First-principles data

Within RPBE//r2SCAN+rVV10, the reaction F(g) → F(surface) on Mo(110), with half a layer of O in threefold hollows (2×1), after adsorbing 7.2 F per nm² (1.12 nm² cell) (remark: r2SCAN+rVV10 missed its lab check; a rebuilt layer, which a real surface needn't reach) is found to have an integral reaction energy at this coverage, averaged from zero coverage of -4.24 eV. The reaction 1/2 H2(g) → H(surface) on bare Pt(111) following hydrogen adsorption, 11.2 × 10¹⁴ cm⁻² H added (surface unit cell of 0.80 nm²) was studied in r2SCAN+rVV10 (remark: this method missed its lab check; r2SCAN+rVV10's magnetism here may be an artefact), where its integral reaction energy at this coverage, averaged from zero coverage equals -0.51 eV and its average ΔE of reaction over the coverage range from 7.5 per nm² to the present coverage equals -0.43 eV. Within r2SCAN+rVV10, the reaction HF(g) → HF(surface, split or whole) on hydroxyl-terminated monoclinic HfO2(001) with 7.6 bridging OH/nm², loaded with 3.8 HF/nm² (surface unit cell of 1.05 nm²) (remark: not checked against measurements) is found to have an integral reaction energy at this coverage, averaged from zero coverage of -1.67 eV and an average ΔE of reaction over the coverage range from 1.9 per nm² to the present coverage of -1.54 eV. The reaction OH(surface) + 1/2 Br2(g) → Br(surface) + 1/2 O2(g) + 1/2 H2(g) on Br-substituted, OH-terminated amorphous Al2O3 (rearranged, 0.9 OH nm⁻² replaced) (surface unit cell of 1.11 nm²) was studied in r2SCAN+rVV10 (remark: not checked against measurements; one patch of a glass that a learned potential made), where its integral reaction energy at this coverage, averaged from zero coverage equals 1.58 eV. Within HSE06//r2SCAN+rVV10, the reaction N(surface) + 3/2 F2(g) → 3 F(surface) + 1/2 N2(g) on F/NH-terminated β-Si3N4(0001) surface (6.0 F and 6.0 NH per nm²) after replacement of 2.0 N atoms per nm² with 3 F each (surface unit cell of 1.50 nm²) (remark: not checked against measurements; a rebuilt layer, which a real surface needn't reach) is found to have an integral reaction energy at this coverage, averaged from zero coverage of -9.88 eV. Within r2SCAN+rVV10, the reaction O(g) → O(surface) on O adsorbed on clean Ge(100)-p(2×2) with tilted dimers, 6.3 atoms/nm² (surface unit cell of 1.28 nm²) (remark: this method missed its lab check on metals; a rebuilt layer, which a real surface needn't reach) is found to have an integral reaction energy at this coverage, averaged from zero coverage of -5.60 eV. Within r2SCAN+rVV10, the reaction HF(g) → HF(surface, split or whole) on rearranged form of bare β-Ga2O3(010), after adsorbing 2.9 HF per nm² (1.37 nm² cell) (remark: not checked against measurements; a rebuilt layer, which a real surface needn't reach) is found to have an integral reaction energy at this coverage, averaged from zero coverage of -2.29 eV and an average ΔE of reaction over the coverage range from 0.7 per nm² to the present coverage of -2.21 eV. The reaction Cl(g) → Cl(surface) on bare Al(100) following chlorine adsorption, 12.6 × 10¹⁴ cm⁻² Cl added (surface unit cell of 1.27 nm²) was studied in RPBE//r2SCAN+rVV10 (remark: r2SCAN+rVV10 missed its lab check; a rebuilt layer, which a real surface needn't reach), where its integral reaction energy at this coverage, averaged from zero coverage equals -3.22 eV. The reaction HBr(g) → Br(surface) + 1/2 H2(g) on initially bare Si0.5Ge0.5(100), with buckled dimers (p(2×2)), after adsorbing 13.1 Br per nm² (1.23 nm² cell) was studied in HSE06//r2SCAN+rVV10 (remark: r2SCAN+rVV10 missed its lab check on metals; a rebuilt layer, which a real surface needn't reach; one random arrangement of the alloy), where its integral reaction energy at this coverage, averaged from zero coverage equals -0.85 eV. The reaction OH(surface) + 1/2 F2(g) → F(surface) + 1/2 O2(g) + 1/2 H2(g) on α-quartz SiO2(0001) with 9.7 geminal silanols per nm², after replacing 6.3 OH per nm² by F (1.44 nm² cell) was studied in RPBE//r2SCAN+rVV10 (remark: not checked against measurements), where its integral reaction energy at this coverage, averaged from zero coverage equals -0.64 eV. The reaction O(surface) + 2 HCl(g) → 2 Cl(surface) + H2O(g) on initially bare (110) surface of rutile SnO2 after exchanging 1.6 oxygen atoms per square nanometer for 2 chlorine atoms apiece (surface unit cell of 1.29 nm²) was studied in HSE06//r2SCAN+rVV10 (remark: not checked against measurements; sensitive to the slab's thickness), where its integral reaction energy at this coverage, averaged from zero coverage equals -2.04 eV and its average ΔE of reaction over the coverage range from 0.8 per nm² to the present coverage equals -2.07 eV. The reaction 1/2 S2(g) → S(surface) on bare Ru(0001) following sulfur adsorption, 7.9 × 10¹⁴ cm⁻² S added (surface unit cell of 0.76 nm²) was studied in r2SCAN+rVV10 (remark: this method missed its lab check), where its integral reaction energy at this coverage, averaged from zero coverage equals -3.17 eV and its average ΔE of reaction over the coverage range from 5.3 per nm² to the present coverage equals -2.53 eV. The reaction H(surface) + HI(g) → I(surface) + H2(g) on Si(111), H-capped at every top Si atom, with I in place of 5.2 H per nm² (surface unit cell of 1.15 nm²) was studied in r2SCAN+rVV10 (remark: this method missed its lab check on metals), where its integral reaction energy at this coverage, averaged from zero coverage equals -0.85 eV and its average ΔE of reaction over the coverage range from 2.6 per nm² to the present coverage equals -0.69 eV. Within RPBE//r2SCAN+rVV10, the reaction O(surface) + 1/2 S2(g) → S(surface) + 1/2 O2(g) on initially bare wurtzite ZnO(10-10), after replacing 0.7 O per nm² by S (1.34 nm² cell) (remark: not checked against measurements) is found to have an integral reaction energy at this coverage, averaged from zero coverage of 0.49 eV. Within rev-vdW-DF2//r2SCAN+rVV10, the reaction Cl(g) → Cl(surface) on AlN(10-10) surface carrying 4.3 adsorbed chlorine atoms per nm², with no adsorbates beforehand (surface unit cell of 0.93 nm²) (remark: not checked against measurements; a rebuilt layer, which a real surface needn't reach) is found to have an integral reaction energy at this coverage, averaged from zero coverage of -3.29 eV. Within rev-vdW-DF2//r2SCAN+rVV10, the reaction HF(g) → F(surface) + 1/2 H2(g) on GaN(10-10) surface carrying 2.0 adsorbed fluorine atoms per nm², with no adsorbates beforehand (surface unit cell of 0.99 nm²) (remark: not checked against measurements) is found to have an integral reaction energy at this coverage, averaged from zero coverage of 0.03 eV. Within HSE06//r2SCAN+rVV10, the reaction OH(surface) + HF(g) → F(surface) + H2O(g) on F-substituted, OH-terminated amorphous InGaZnO4 (rearranged, 5.2 OH nm⁻² replaced) (surface unit cell of 1.16 nm²) (remark: not checked against measurements; one patch of a glass that a learned potential made) is found to have an integral reaction energy at this coverage, averaged from zero coverage of -0.22 eV and an average ΔE of reaction over the coverage range from 3.4 per nm² to the present coverage of -0.10 eV. Within r2SCAN+rVV10, the reaction H(g) → H(surface) on bare Ir(100) following hydrogen adsorption, 13.6 × 10¹⁴ cm⁻² H added (surface unit cell of 1.18 nm²) (remark: this method missed its lab check) is found to have an integral reaction energy at this coverage, averaged from zero coverage of -3.16 eV. The reaction O(g) → O(surface) on MoS2 nanosheet one layer thick, carrying 11.5 O adatoms per square nanometre (surface unit cell of 1.40 nm²) was studied in RPBE//r2SCAN+rVV10 (remark: not checked against measurements; a rebuilt layer, which a real surface needn't reach), where its integral reaction energy at this coverage, averaged from zero coverage equals -3.81 eV. The reaction H2S(g) → S(surface) + H2(g) on bare Cu(110) following sulfur adsorption, 5.6 × 10¹⁴ cm⁻² S added (surface unit cell of 0.72 nm²) was studied in rev-vdW-DF2//r2SCAN+rVV10 (remark: r2SCAN+rVV10 missed its lab check), where its integral reaction energy at this coverage, averaged from zero coverage equals -1.63 eV. Within RPBE//r2SCAN+rVV10, the reaction HF(g) → HF(surface, split or whole) on rutile-type TiO2(110) slab with 5.2 HF per nm² adsorbed on its originally bare surface (surface unit cell of 1.15 nm²) (remark: not checked against measurements; a rebuilt layer, which a real surface needn't reach; sensitive to the slab's thickness) is found to have an integral reaction energy at this coverage, averaged from zero coverage of -0.84 eV and an average ΔE of reaction over the coverage range from 3.5 per nm² to the present coverage of -0.66 eV. Within r2SCAN+rVV10, the reaction HCl(g) → Cl(surface) + 1/2 H2(g) on bare Pd(110) following chlorine adsorption, 9.3 × 10¹⁴ cm⁻² Cl added (surface unit cell of 0.86 nm²) (remark: this method missed its lab check; a rebuilt layer, which a real surface needn't reach; its electronic state is in doubt; r2SCAN+rVV10's magnetism here may be an artefact) is found to have an integral reaction energy at this coverage, averaged from zero coverage of -0.78 eV. The reaction O(surface) + 2 HF(g) → 2 F(surface) + H2O(g) on fluorinated bixbyite In2O3(111) with 3.4 bridging F per nm², after 0.6 O per nm² were each swapped for 2 F (surface unit cell of 1.78 nm²) was studied in HSE06//r2SCAN+rVV10 (remark: not checked against measurements), where its integral reaction energy at this coverage, averaged from zero coverage equals -1.31 eV. The reaction HBr(g) → Br(surface) + 1/2 H2(g) on TiN(100) surface carrying 1.4 adsorbed bromine atoms per nm², with no adsorbates beforehand (surface unit cell of 0.71 nm²) was studied in RPBE//r2SCAN+rVV10 (remark: not checked against measurements), where its integral reaction energy at this coverage, averaged from zero coverage equals -1.45 eV.